Within DFT (r2SCAN), Mg$_4$IrSn in P-1 is found to have a C11 of 83.8 GPa, a C12 of 25.3 GPa, a C13 of 24.0 GPa, a C22 of 57.7 GPa, a C23 of 34.0 GPa and a C33 of 82.7 GPa.

Ba4PtGa3 in Pmm2 was studied in DFT (r2SCAN), where its C44 equals 11.2 GPa, its C55 equals 6.3 GPa and its C66 equals 11.3 GPa.

Within DFT (r2SCAN), YFe2AsN in Cmcm is found to have a C11 of 209 GPa, a C12 of 109 GPa, a C13 of 85.5 GPa, a C22 of 254 GPa, a C23 of 81.2 GPa and a C33 of 205 GPa.

Sr$_3$CaRu$_2$O$_9$ in P2$_1$/c was studied in DFT (r2SCAN), where its C11 equals 210 GPa, its C12 equals 103 GPa, its C13 equals 98.4 GPa, its C22 equals 211 GPa, its C23 equals 92.4 GPa and its C33 equals 237 GPa.

PON in Cc was studied in DFT (r2SCAN), where its C46 equals -9.6 GPa.

Within DFT (r2SCAN), VMoRhIr in Pmmm is found to have a C11 of 488 GPa, a C12 of 209 GPa, a C13 of 199 GPa, a C22 of 401 GPa, a C23 of 268 GPa and a C33 of 394 GPa.

Ag$_2$Al$_2$TeSe$_3$ in C2 was studied in r²SCAN+rVV10, where its C11 equals 75.1 GPa, its C12 equals 48.2 GPa, its C13 equals 45.2 GPa, its C22 equals 72.5 GPa, its C23 equals 51.3 GPa and its C33 equals 82.1 GPa.

Within DFT (r2SCAN), layered perovskite Sr$_2$TiO$_4$ is found to have a C11 of 265 GPa, a C12 of 69.2 GPa, a C13 of 83.6 GPa, a C33 of 249 GPa, a C44 of 72.9 GPa and a C66 of 88.4 GPa.

Within DFT (r2SCAN), ScMn$_2$ in Fd-3m is found to have a C11 of 128 GPa, a C12 of 29.6 GPa and a C44 of 60.3 GPa.

Within DFT (r2SCAN), BiMgRuO$_6$ in P-31c is found to have a C11 of 261 GPa, a C12 of 119 GPa, a C13 of 71.5 GPa, a C33 of 132 GPa, a C44 of 57.1 GPa and a C15 of -12.3 GPa.

Ni$_{13}$Pd$_2$ in P-1 was studied in DFT (r2SCAN), where its C44 equals 71.2 GPa, its C55 equals 77.4 GPa, its C66 equals 59.6 GPa, its C14 equals 7.1 GPa, its C15 equals 4.3 GPa and its C16 equals 2.6 GPa.

V$_3$O$_5$F$_3$ in Cc was studied in r²SCAN+U, where its C46 equals -14.9 GPa.

Within DFT (r2SCAN), SrCuAl in C2/m is found to have a C44 of 25.6 GPa, a C55 of 16.7 GPa, a C66 of 34.1 GPa, a C15 of 12.2 GPa, a C25 of 7.5 GPa and a C35 of -5.9 GPa.

Ca$_6$PN$_2$ in C2/m was studied in DFT (r2SCAN), where its C44 equals 40.0 GPa, its C55 equals 29.7 GPa, its C66 equals 32.8 GPa, its C15 equals 10.6 GPa, its C25 equals -2.3 GPa and its C35 equals -14.1 GPa.

Within DFT (r2SCAN), CaAu$_2$Ge$_2$ in I4/mmm is found to have a C11 of 126 GPa, a C12 of 47.5 GPa, a C13 of 71.8 GPa, a C33 of 139 GPa, a C44 of 22.6 GPa and a C66 of 5.2 GPa.

AuTi$_4$N$_3$ in P6$_3$/mmc was studied in DFT (r2SCAN), where its C11 equals 411 GPa, its C12 equals 128 GPa, its C13 equals 149 GPa, its C33 equals 392 GPa and its C44 equals 91.1 GPa.

Within DFT (r2SCAN), LaYIrO$_6$ in P-31c is found to have a C11 of 226 GPa, a C12 of 123 GPa, a C13 of 98.2 GPa, a C33 of 126 GPa, a C44 of 56.8 GPa and a C15 of 11.7 GPa.

Ca$_4$NiCu$_3$ in Pmm2 was studied in DFT (r2SCAN), where its C44 equals 25.9 GPa, its C55 equals 27.4 GPa and its C66 equals 24.0 GPa.

Within r²SCAN+U, MgFeTi$_4$O$_{10}$ in Amm2 is found to have a C11 of 277 GPa, a C12 of 117 GPa, a C13 of 102 GPa, a C22 of 319 GPa, a C23 of 158 GPa and a C33 of 290 GPa.

Within r²SCAN+rVV10, C10H8B2N4F4 in C2/m is found to have a C46 of 1.0 GPa.

TiNbGeC in P-6m2 was studied in DFT (r2SCAN), where its C11 equals 237 GPa, its C12 equals 156 GPa, its C13 equals 149 GPa, its C33 equals 274 GPa and its C44 equals 135 GPa.

Within r²SCAN+rVV10, In$_2$SnBi$_2$ in C2/m is found to have a C11 of 64.6 GPa, a C12 of 44.5 GPa, a C13 of 26.1 GPa, a C22 of 62.2 GPa, a C23 of 27.0 GPa and a C33 of 98.1 GPa.

La$_2$Pd$_3$AuSn$_2$ in P3m1 was studied in DFT (r2SCAN), where its C11 equals 134 GPa, its C12 equals 74.4 GPa, its C13 equals 64.6 GPa, its C33 equals 98.6 GPa, its C44 equals 32.2 GPa and its C14 equals 3.8 GPa.

Gd$_2$Si$_4$CN$_6$ in P2$_1$/c was studied in DFT (r2SCAN), where its C44 equals 109 GPa, its C55 equals 117 GPa, its C66 equals 95.4 GPa, its C15 equals -12.7 GPa, its C25 equals 10.8 GPa and its C35 equals -7.9 GPa.